Calculated properties

[HSE06-D3(BJ)//r²SCAN+rVV10] amorphous SiO₂ surface with 4.1 fluorine atoms per square nanometer, etch step (*O)SiF3 + NF3(g) → *ONF2 + SiF4(g) (NF3 breaking the last Si-O back bond; once the site has reacted with 1 HF), at the silicon atom originally bound to fluorine at 1.56, 1.57 and 1.57 Å and to oxygen at 1.61 Å, with the 1.61 Å bond being cleaved, 1.45 nm² slab model (remark: one edge is a state of the slab's back; one patch of a glass that a learned potential made; one site of one small amorphous model; the surface is metastable, as it has a lower form): theoretical Eg of the thin slab before reaction, surface states included = 7.63 eV, highest occupied orbital energy of the initial slab on the absolute vacuum scale = -9.85 eV, vacuum-aligned LUMO level of the starting slab = -2.22 eV, theoretical electronic band gap of the thin slab in the transition structure, with surface states included = 1.14 eV, theoretical gap between the highest occupied and lowest unoccupied levels of the thin slab, surface states included, after the step and loss of any gaseous product = 7.17 eV, highest occupied energy level of the slab relative to vacuum after the reaction step and removal of any gaseous product = -9.48 eV
[HSE06-D3(BJ)//r²SCAN+rVV10] dimerized Si₀.₅Ge₀.₅(100)-(2×1) with all dimer atoms singly capped by hydrogen, etch step (*Si)GeH3 + H(g) → *Si• + GeH4(g) (H• breaking the last Ge-Si back bond, from the Ge side; once the site has reacted with 2 H2), initial Ge coordination: H at 1.53, H at 1.53, H at 1.54, Si at 2.40 Å, bond broken: 2.40 Å, lateral cell area 1.22 nm² (remark: its k-points omit Γ, so the gap may be too wide; may include the relief of strain in an etched pit; one random arrangement of the alloy): theoretical gap between the highest occupied and lowest unoccupied levels of the thin slab, surface states included, after the step and loss of any gaseous product = 1.08 eV, highest occupied energy level of the slab relative to vacuum after the reaction step and removal of any gaseous product = -4.90 eV, slab LUMO energy vs. vacuum after reaction, with any gas-phase product removed = -3.82 eV
[HSE06-D3(BJ)//r²SCAN+rVV10] β-Si3N4(0001) with 6.0 NH2 and 6.0 NH per nm², etch step (*N)SiF3 + SF4(g) → *N(SF3) + SiF4(g) (SF4 breaking the last Si-N back bond; once the site has reacted with 2 HF; the site also has a dative bond), 1.50 nm² cell (remark: the reference surface relaxed to a lower form): theoretical Eg of the thin slab before reaction, surface states included = 4.61 eV, highest occupied orbital energy of the initial slab on the absolute vacuum scale = -5.58 eV, vacuum-aligned LUMO level of the starting slab = -0.98 eV
[HSE06-D3(BJ)//r²SCAN+rVV10] H-terminated Ge(111) (one H per surface Ge atom), etch step (*Ge)SiH2F → *GeF + SiH2(g) (SiH2 leaving), in-plane cell area of 1.25 nm² (remark: its k-points omit Γ, so the gap may be too wide): theoretical Eg of the thin slab before reaction, surface states included = 1.82 eV, highest occupied orbital energy of the initial slab on the absolute vacuum scale = -4.97 eV, vacuum-aligned LUMO level of the starting slab = -3.15 eV